DFT (LDA) gives Li4PCl (No. 166) (+1% biaxial strain in the (0001) plane) an electron effective mass of 0.31 mₑ.
DFT-PBEsol gives Ba2CaAs2 (No. 36) (+3.6% biaxial strain in the (001) plane) an electron effective mass of 0.37 mₑ.
DFT-PBEsol predicts that AgNbS3 (No. 161) (+3.6% uniaxial strain along [1-100], other dimensions held) (remark: doubtful: the gap is so narrow that the bands may be inverted) has an electron effective mass of 0.57 mₑ.
PBE+D3 gives α-sodium aluminate (+0.5% uniaxial strain along [1-100]) an electron effective mass of 0.39 mₑ.
DFT-PBEsol gives monoclinic WO3 (P21/c) (+2.4% shear strain between [010] and [100]) (remark: doubtful: the cells may differ in a second way, such as a distortion that only some of them made, so their differences needn't come from the stated change) an electron effective mass of 0.40 mₑ. Experimentally, unstrained WO3 (P21/c) has an electron mass of 0.9 m_e (298 K, approximate value).
DFT-PBEsol predicts that niningerite (magnesium sulfide) (+2.25% biaxial strain in the (111) plane, other dimensions held) has an electron effective mass of 0.34 mₑ.
mBJ predicts that HgZn3S3Se (No. 156) has an electron effective mass of 0.25 mₑ.
DFT (r2SCAN) predicts that Na4Br3Cl (No. 221) (+1% biaxial strain in the (001) plane) has an electron effective mass of 0.35 mₑ.
PBEsol+D3 gives Cs2Ge2Cl3Br3 (P-4m2) an electron effective mass of 0.09 mₑ.
DFT (r2SCAN) gives Sn2OH2 (No. 12) (remark: doubtful) an electron effective mass of 0.74 mₑ.
WC gives SiO2 (Ima2) (+1.6% biaxial strain in the (001) plane) an electron effective mass of 0.61 mₑ. As measured, SiO2 (amorphous) has an electron mass of 0.5 m_e (film, tunnelling effective mass, thermally grown thin oxide, Fowler-Nordheim tunnelling).
DFT (LDA) predicts that Pb2ZrSnO6 (No. 160) (+1.6% biaxial strain in the (0001) plane, other dimensions held) has an electron effective mass of 0.36 mₑ.